* Ba2AuAg3Sn4 (space group P-4m2), Pd substituting for Au, 1 in 4: rMS-RPBEl (remark: doubtful: it includes the strain energy of another functional's geometry) substitutional energy -0.22 eV